DFT results

compound & space group & system & theory & remark & result \\
\hline
K$_{2}$PdF$_{6}$ & P$\bar{3}$m1 & neutral F monovacancy (V$_{F}$), 27-atom simulation cell & r2SCAN+rVV10 & - & total magnetization of the cell 1 μB; maximum local spin moment 0.558 μB \\
thortveitite (Sc2Si2O7) & C2/m & In substituting for Si, 1 in 8 & PBEsol & - & total magnetization of the cell 1 μB; maximum local spin moment 0.138 μB \\
cubic Cs$_{2}$NaFeCl$_{6}$ & - & neutral Cl monovacancy (V$_{Cl}$), 30-atom simulation cell & PBEsol & - & total magnetization of the cell 14 μB; maximum local spin moment 3.818 μB \\
BaCoO$_{2}$ & P3$_{1}$21 & neutral Co monovacancy (V$_{Co}$), 36-atom simulation cell & r2SCAN+rVV10 & - & total magnetization of the cell 26 μB; maximum local spin moment 2.571 μB \\
Hf$_{4}$N$_{3}$ & R3m & Ti at the Hf position (Ti$_{Hf}$) (site 2 of 4), substitution level 1/16 & PBEsol & doubtful & total magnetization of the cell 0.208 μB \\
zinc-blende ZnO & - & Ni at the Zn position (Ni$_{Zn}$), substitution level 1/27 & r2SCAN & doubtful: the run may have ended in a false, metastable or unconverged electronic or spin state & total magnetization of the cell 2.074 μB; maximum local spin moment 1.646 μB \\
Ga$_{5}$Al$_{2}$P$_{7}$ & R3m & neutral interstitial Li atom (Li$_{i}$), 42-atom simulation cell & PBEsol & doubtful & total magnetization of the cell 0.001 μB; maximum local spin moment 0.000 μB \\
gamma-Y$_{2}$Si$_{2}$O$_{7}$ & - & Cd at the Y position (Cd$_{Y}$), substitution level 1/8 & r2SCAN+D3(BJ) & doubtful: the cell isn't fully relaxed & total magnetization of the cell 1 μB; maximum local spin moment 0.178 μB \\
BaCaMnTe$_{3}$ & Cmcm & neutral antisite Ca on the Ba sublattice (Ca$_{Ba}$), 36-atom simulation cell & r2SCAN & not the ground state & total magnetization of the cell 30 μB; maximum local spin moment 4.469 μB \\
stannite-type Cu$_{2}$ZnSiTe$_{4}$ & - & As at the Zn position (As$_{Zn}$), substitution level 1/4 & TPSSh & doubtful & total magnetization of the cell 0.000 μB; maximum local spin moment 0.000 μB \\
Mn2GeBr6 & C2/m & Se substituting for Br (next to 2 Ge and 1 Mn), 1 in 24 & LDA & - & total magnetization of the cell 39 μB; maximum local spin moment 4.576 μB \\
SrBeF$_{4}$ & P2$_{1}$/c & Li at the Be position (Li$_{Be}$), substitution level 1/8 & r2SCAN+D3(BJ)-ATM & - & total magnetization of the cell 1 μB; maximum local spin moment 0.529 μB \\